Calculated properties

crystal	symmetry	system	method	remark	result
CoPt₅Cu₄	P4/mmm, no. 123	-	GGA-PBEsol	-	bulk modulus 232 GPa
La₃Cu₂BiO₈	P4mm, no. 99	chromium on the copper site (site 1 of 2), 1 out of 4	r2SCAN+rVV10	doubtful: the average over energy may be far from the value at the Fermi level itself, and can even change the other way	density of states within about 0.4 eV of the Fermi level 0.151 states/eV per atom
KInTe₂ (100) surface	I4/mcm, no. 140	film thickness 4.3 Å	HSE	-	theoretical smallest direct gap 2.944 eV
monoclinic lead selenate (001) surface	-	film thickness 7.0 Å	HSE	-	ionization energy 8.5 eV
Mg₅RhCu	C2/m, no. 12	-	HSE	-	density of states within about 0.4 eV of the Fermi level 0.338 states/eV per atom
MoCuAl4	P4/mmm	-	DFT-LDA	-	density of states within about 0.2 eV of the Fermi level 0.464 states/eV per atom
RuNi₅	Amm2, no. 38	-	HSE	-	theoretical band gap 0.0 eV
In5Al3As4Sb4	R3m	-	vdW-DF-cx	-	theoretical gap between filled and empty levels 0.000 eV
La₃AgSnS₇	P6₃, no. 173	selenium on the sulfur site (site 2 of 3), 1 out of 14	HSE	-	lattice constant a 10.48 Å; lattice constant c 6.075 Å; mean distance from the doped site to its nearest neighbour 2.518 Å; change in volume per atom 0.814 %
HoNiGe₂	Cmcm, no. 63	-	r²SCAN	-	density of states within about 0.2 eV of the Fermi level 0.845 states/eV per atom; spin polarisation near the Fermi level -56.68 %; largest spin moment on one atom 3.804 μB
B1 plutonium monoantimonide (001) surface	-	film thickness 15.3 Å	GGA-PBEsol	-	theoretical band gap 0.0 eV
Sr₄RhAg	-	(010) surface slab, ~14 Å thick, indexed on the ordered crystal's axes, outermost Sr replaced by Ca	vdW-DF-C09	-	work function 1.8 eV